When the band of the Si-Si stretch of SiH3 bonded to Si (mixed with the motion of the slab's own bonds; one mode per cell) at the reacting site after the step Si2H6(g) → SiH3* + SiH3* (at two bonded surface atoms (bare Si and bare Ge)) on H-terminated Si(110) (apart from the reaction site) (A_cell = 1.3 nm²) is calculated with r2SCAN+rVV10 (remark: the product may have lower forms; less sure, as it couples to atoms that were held), the share of the named motion in the band is 77 %.

We ran HSE06 on r2SCAN+rVV10 geometries on tetragonal (P42/nmc) HfO2 with Y on 12.5% of the cation sites and compensating vacancies on 3.12% of the O sites (clamped to the polar phase's (001) plane at +2% biaxial strain, in its own lowest orientation, one quasi-random Hf28Y4O62 cell) (remark: not checked against measurements; the tetragonal cell is distorted, and is tetragonal only on average) and found that its highest filled level relative to the polar Pca21 film's (aligned at the anions) is 0.04 eV and its lowest empty level relative to the polar Pca21 film's (aligned at the anions) is 0.52 eV.

We ran harmonic transition-state theory on RPBE//rev-vdW-DF2 on the decomposition of adsorbed Ir(cyclo[C(CH2)CHCHCHCH])(1,5-cyclooctadiene) to adsorbed Ir(1,5-cyclooctadiene) and adsorbed cyclo[C(CH2)CHCHCHCH] on the (111) surface of iridium (cod: 1,5-cyclooctadiene) (remark: an adsorbate's ring lies on the surface, and has nearly left its metal) and found that its log10 of the forward rate constant in s⁻¹ (200 °C) is 9.9, its log10 of the forward rate constant in s⁻¹ (300 °C) is 10.6 and its log10 of the forward rate constant in s⁻¹ (400 °C) is 11.0.

We ran binary-encounter-Bethe (BEB) theory on Hartree-Fock orbitals with an ωB97M-V threshold on gaseous BEt (name: ethylboron) (remark: this method missed its lab check) and found that its peak total electron-impact ionization cross section is 7.70 Å².

We ran rev-vdW-DF2 on r2SCAN+rVV10 geometries on the reaction Si-Si + H2S → Si-SH + H-Si of one molecule with one Si-Si bond in hydrogenated amorphous silicon, with 10% H (modelled as H12Si108) (at one 2.36 Å bond picked as typical, with the attacked Si bonded to 4 Si, and the leaving Si to 4 Si at angles of 88°, 102° and 111° to the bond) (remark: barely checked against measurements; a learned potential made the glass; other bonds change too; probably about 0.2 eV too low, to judge by coupled cluster on molecules; includes the molecule's move from another atom, where it may react more easily) and found that its activation barrier (from the molecule's lowest state beside the bond) is 0.37 eV.

We ran HSE06 hybrid DFT on Mg on Al's site next to Zr on Al's site in alpha-Al2O3 in R-3c (charge -1, spin 1/2, about C1 symmetry, nucleus: Al with 6 O at 1.84 to 2.01 Å, 3.52 Å from the atom with the most spin) and found that its quadrupole coupling eQVzz/h of ²⁷Al is -5.90 MHz, its field-gradient asymmetry η is 0.35, its net spin on the atom (in its Voronoi cell) is 0.005 electrons, its net s spin on the atom (in its PAW sphere) is 0.002 electrons, its net p spin on the atom (in its PAW sphere) is 0.002 electrons and its net d spin on the atom (in its PAW sphere) is 0.001 electrons.

We ran PBE0-D3(BJ)//ωB97X-D3(BJ) on gaseous V(vinyl)4 (name: tetravinylvanadium) (remark: not checked against measurements) and found that its vertical ionization energy is 7.26 eV, its adiabatic ionization energy (the cation is rearranged) is 4.61 eV, its vertical electron affinity is 1.66 eV, its adiabatic electron affinity is 2.07 eV and its anion vertical detachment energy is 2.37 eV.

We ran PBEsol + non-self-consistent spin-orbit coupling on rescaled r2SCAN geometries on a suspended (110)-oriented film, 0.21 nm in thickness, of PtAl2 in Fm-3m, cubic (1-atomic-layer slab) and found that its density of states at the Fermi level is 0.600 states/(eV atom).

We ran r2SCAN meta-GGA on InGaZnO4 (R3m) with Sb on 4% of the In sites (4.9×10²⁰ cm⁻³) (crystal with Ga and Zn in separate layers, periodic array of neutral dopants, at the undoped r2SCAN lattice, no spin-orbit coupling) (remark: not checked against measurements; one dopant per cell can't show mixed charge states) and found that its number of free carriers per dopant in the host's bands is 0.00.

We ran PBEsol ΔSCF on r2SCAN geometries on a Zr atom (bonded to 7 O at 2.05 to 2.34 Å; 3.5 Å from the defect's centre; 3.2 Å into the monoclinic ZrO2(010) from the electrode's outer plane) at Y on Zr's site (2.9 Å into the monoclinic ZrO2(010) from the electrode's outer plane) in a stack of monoclinic ZrO2(010) between TiN(001) electrodes with 5.5 more O per nm² (remark: atoms' shifts narrowly missed their lab check; one small model of the interface; a final state screened by an electron from the metal, up to 1 eV under the poorly screened one; the shift's zero is unsure by a few tenths of an eV) and found that its core-level Zr 3d binding-energy shift (relative to the mean line 3 to 5.5 Å from the metal in the monoclinic ZrO2(010) without the defect) is 0.04 eV, its initial-state part of the Zr 3d shift (relative to the mean line 3 to 5.5 Å from the metal in the monoclinic ZrO2(010) without the defect) is 0.19 eV and its final-state (screening) part of the Zr 3d shift (relative to the mean line 3 to 5.5 Å from the metal in the monoclinic ZrO2(010) without the defect) is -0.15 eV.

We ran r2SCAN meta-GGA on Al_Ga-Va_Zn in InGaZnO4 in P2/m, monoclinic (cation-ordered structure, total magnetic moment 1 μB for q = -1 and 0 μB for q = -2) (remark: one charge is never the lowest (negative U); such values missed their lab check) and found that its effective phonon energy (charge -1, along the -1/-2 configuration coordinate) is 29 meV, its relaxation energy (charge -2, from the geometry of charge -1) is 0.40 eV, its Huang Rhys factor (charge -2, from the geometry of charge -1) is 8.0, its effective phonon energy (charge -2, along the -1/-2 configuration coordinate) is 33 meV and its emission width at 0 K (electron capture at charge -1) is 0.36 eV.

When interstitial boron near the interface between amorphous Al2O3 and the underlying amorphous InGa3Zn2O8 (1.4 Å into the amorphous InGa3Zn2O8 from interface 2, bonded to 4 O at charge +3, bonded to 1 Ga + 2 O at charge +1) is calculated with r2SCAN meta-GGA (remark: one site in one model; includes a wider rearrangement of the stack; the defect moves or rebonds away from this site; not converged with the cell's size; an unsure charge correction; its depth differs with its charge; the same calculation in HSE06 missed its lab check), the effective correlation energy U (charge +2) is -3.91 eV.

We ran HSE06 on r2SCAN geometries on a Ga atom (bonded to 5 O at 1.80 to 2.29 Å) in a-Ga-Zn-O (cation ratio Ga:Zn = 5:1) (quenched, defect-free, sample ID 3) (remark: such values missed their lab check; a learned potential made the glass) and found that its quadrupole coupling C_Q of ⁷¹Ga is 28.1 MHz.

When a surface Co atom (bonded to 9 Co, and to O of the adsorbate; 0.1 Å above the adsorbate-free surface's top heavy atom) beside intact adsorbed tricarbonyl(1,3-cyclohexadiene)ruthenium on pristine Co(0001) (coverage 1.19 × 10¹⁴ cm⁻²) is calculated with r2SCAN on r2SCAN+rVV10 geometries, the Bader charge of Co (ground state) is 0.16 e, the Bader charge of Co (with the core hole, counting its charge) is 0.04 e, the local spin moment of Co (ground state) is 1.86 μB and the local spin moment of Co (with the core hole) is 0.52 μB.

When a Si dangling bond (backed by three C) near the interface of SiO2 on the polar faces of 4H-SiC (0.8 Å into the 4H-SiC from interface 1, the Si face, (0001), of 4H-SiC against SiO2, total charge 0, reaction: Si-H + H′2 → Si-H′ + HH′) is calculated with RPBE (remark: one path at one site in one model; an end point may not be fully relaxed; the products have a lower arrangement; the same calculation in HSE06 missed its lab check), the reverse barrier is 2.51 eV.

When O_P-O_P in zinc-blende InP (charge +2, C2v symmetry, local vibrational mode: the 6th highest of 6, shared by the defect's O and O, in a phonon gap) is calculated with r2SCAN meta-GGA (remark: its lab check passed, but had no case like this; the structure may be metastable in r2SCAN), the harmonic wavenumber is 223 cm-1 and the harmonic wavenumber (¹⁸O in place of ¹⁶O at both of the defect's O) is 214 cm-1.

When an ordered monolayer of the phosphonic acid C18H39O3P (R-PO(OH)2 → RPO3H* + ½ H2, R = octadecyl) on bare CoSi2(111), ending in a Si-Co-Si trilayer (packing density 4.1 molecules/nm², 2 per supercell) is calculated with rev-vdW-DF2 (remark: a proton has passed between the heads, so the equation gives their average form; includes a rearrangement of the surface), the number of gauche bonds in the tails is 0 per cell, the mean number of bonds to the surface is 2 per molecule and the mean bond length from the molecule's O to the surface's Si is 1.86 Å.

We ran r2SCAN meta-GGA on vacancy-mediated niobium diffusion in MoP in P-6m2, hexagonal (occupying the Mo lattice site, associated with a missing Mo atom) (remark: not checked against measurements; a structure wasn't relaxed in its final electronic state) and found that its solute-vacancy binding energy (positive if they attract) is 0.01 eV.

When Mo-O bond breaking by HF2⁻(aq) in MoO3 modeled as a MoO2(OH)-OMoO2OH cluster (6 additional explicit H₂O, etchant at 1 mol L⁻¹, path starting with binding of the new group at the metal center) is calculated with PBE0-D3(BJ)/SMD//B3LYP-D4 (remark: this method missed its lab check; includes the metal's uptake of water; the metal may hold too few waters; forms with a further bridge, which can be much lower, were left out), the Gibbs energy of the product complex relative to the separated reactants (25 °C) is -34.1 kJ/mol.

We ran r2SCAN meta-GGA on a Zn atom (bonded to 4 O at 1.94 to 2.06 Å) (the lower in coupling of 2 such) in a-Ga-Zn-O (cation ratio Ga:Zn = 1:5) (quenched, defect-free, sample ID 3) (remark: such values missed their lab check; a learned potential made the glass) and found that its quadrupole coupling C_Q of ⁶⁷Zn is -19.9 MHz and its field-gradient asymmetry η is 0.53.

We ran HSE06 at r2SCAN's lattice on Y_Al-H_i in w-AlN (charge +1, Cs symmetry, local vibrational mode: the 2nd highest of 4, a bend or wag of H across its bond to N) and found that its harmonic wavenumber is 1021 cm-1.

When a shorted Hf0.5Zr0.5O2-based FeCAP (Pca21 phase, (111) orientation) with Pt(111) electrodes (6 cation planes thick, ordered alloy, fcc Pt strained to fit the film, abrupt single-domain model, polarization counted from cubic fluorite, with 1 O added for each outermost cation at its top interface, polarized toward the top interface) is calculated with r2SCAN+rVV10 (remark: the same calculation in HSE06 missed its lab check; an electrode reconstructed), the electron barrier (interface that the polarization points away from) is 2.61 eV, the electron barrier (interface that the polarization points toward) is 3.36 eV, the hole barrier (interface that the polarization points away from) is 2.01 eV and the hole barrier (interface that the polarization points toward) is 1.26 eV.

When an O atom (bonded to 2 In and 1 Zn; 3.17 Å from the defect) at interstitial H (charge +1; as a hydroxyl; nearest metals In at 2.6 Å, In at 2.7 Å, In at 2.8 Å, Zn at 3.0 Å and In at 3.1 Å) in amorphous In-Zn oxide (In:Zn = 1:1) is calculated with HSE06 on r2SCAN geometries (remark: such values missed their lab check; a learned potential made the glass), the quadrupole coupling C_Q of ¹⁷O is 2.63 MHz.

When an ordered monolayer of the carboxylic acid C7HF5O2 (R-COOH → RCOO* + ½ H2, R = pentafluorophenyl) on pristine Rh(111) (packing density 4.02 molecules/nm², 2 per supercell) is calculated with optB88-vdW on rev-vdW-DF2 geometries (remark: not checked against measurements; noisy by about 0.05 eV), the work function of the uncoated surface is 5.45 eV.

We ran PBEsol on HSE06 geometries on F_O-Hf_La in A-type La2O3 (charge -1, spin 1/2, on the O site with 6 La at a mean 2.73 Å, about C1 symmetry, nucleus: La with 7 O at 2.30 to 2.90 Å, 3.7 Å from the atom with the most spin) (remark: the cell is far too small for this state) and found that its net spin on the atom (in its Voronoi cell) is 0.085 electrons.

When a PbSnSeTe monolayer of the SnS structure type whose top side carries Sn and Te and whose bottom side carries Pb and Se (after relaxation of an initially polar structure) is calculated with r2SCAN meta-GGA (remark: not checked against measurements), the lattice constant along the armchair axis is 4.541 Å, the lattice constant along the zigzag axis is 4.451 Å, the thickness between its outer atomic planes is 2.96 Å, the polar displacement of the metals along the armchair axis is 0.212 Å, the in-plane 2D polarization is 181 pC/m and the electrostatic potential step (vacuum above minus below) is -0.546 V.

We ran RPBE on RuSi in Pm-3m, cubic (under hydrostatic tension) (remark: past the first instability in r2SCAN) and found that its hydrostatic tensile stress (at 6% mean linear strain) is 28.0 GPa, its hydrostatic tensile stress (at 8% mean linear strain) is 32.2 GPa, its hydrostatic tensile stress (at 10% mean linear strain) is 34.7 GPa, its hydrostatic tensile stress (at 12% mean linear strain) is 36.0 GPa, its hydrostatic tensile stress (at 14% mean linear strain) is 36.4 GPa and its hydrostatic tensile stress (at 16% mean linear strain) is 36.1 GPa.

We ran r2SCAN with a full core hole on an O atom (neighbours Ga at 1.80 Å (which has 4 O), In at 2.05 Å (6 O), In at 2.11 Å (6 O)) in a-In-Ga-O (cation ratio In:Ga = 2:1) (defect-free melt-quenched model 1, after rearrangement to a lower-energy configuration, 1 eV broadening, energies calibrated against the measured peak of ZnO) (remark: such values missed their lab check; a learned potential made the glass) and found that its onset of the O K-edge absorption (where the cross-section reaches 0.25 Mb) is 531.81 eV, its centroid of the O K-edge absorption (over 528 to 548 eV) is 538.78 eV, its peak energy of the O K-edge absorption (1st of 2 peaks) is 534.2 eV and its peak energy of the O K-edge absorption (2nd of 2 peaks) is 539.8 eV.

We ran r2SCAN with a full core hole on an O atom (neighbours Ga at 1.88 Å (which has 4 O), Ga at 1.90 Å (4 O), Ga at 1.92 Å (5 O)) in a-Ga-Zn-O (cation ratio Ga:Zn = 2:1) (pristine, quenched model 6, 1 eV broadening, energies calibrated against the measured ZnO peak) (remark: such values missed their lab check; a learned potential made the glass) and found that its onset of the O K-edge absorption (where the cross-section reaches 0.25 Mb) is 532.98 eV, its centroid of the O K-edge absorption (over 528 to 548 eV) is 538.71 eV, its peak energy of the O K-edge absorption (1st of 2 peaks) is 534.7 eV and its peak energy of the O K-edge absorption (2nd of 2 peaks) is 539.1 eV.

We ran DFT (PBEsol) on the band of the antisymmetric C-H stretch of CH2 bonded to C and Si (mixed with the antisymmetric C-H stretch of CH2 bonded to two C; one mode per cell) at the reacting site after the step O-H* + O-Si(nPr)Cl2* → (O)2Si(nPr)Cl* + HCl (earlier: Si(nPr)Cl3 binds at O-H and loses Cl as HCl) on OH-terminated amorphous SiO2 (4.1 OH nm⁻²) (A_cell = 1.5 nm²) (remark: one small patch, and a learned potential made the glass; the product may have lower forms) and found that its mean length of the stretching bonds is 1.108 Å.

We ran transition-state theory on ωB97M-V//r2SCAN+rVV10 on the ligand transfer O* + Hhfac → O-H* + hfac*, which hands hfac to a top Ti atom (originally bonded to 5 O) on bare r-TiO2(110) (r = rutile) (A = 1.15 nm² per surface cell) (remark: not checked against measurements; sensitive to the slab's thickness) and found that its log10 of the rate constant of crossing the barrier in s⁻¹ (from the adsorbed state, 150 °C) is 9.7, its log10 of the rate constant of crossing the barrier in s⁻¹ (from the adsorbed state, 250 °C) is 10.3 and its log10 of the rate constant of crossing the barrier in s⁻¹ (from the adsorbed state, 350 °C) is 10.8.

We ran LAK on r2SCAN geometries on the 4H polytype of SiC (P6₃mc) with magnesium substituted for 2.78% of its carbon atoms (1.3×10²¹ dopants per cm³) (periodic array of neutral dopants, site beside 4 Si (quasi-cubic), at the undoped r2SCAN lattice, site symmetry 1, no spin-orbit coupling) (remark: not checked against measurements; another form is close in energy, and other methods may prefer it) and found that its shift of the valence band edge on doping (aligned at the host's cores) is -0.127 eV, its spectral weight kept by the valence band edge is 87 %, its share of the valence band edge on Mg is 0.2 %, its shift of the conduction band edge on doping (aligned at the host's cores) is 0.110 eV, its spectral weight kept by the conduction band edge is 75 % and its share of the conduction band edge on Mg is 1.2 %.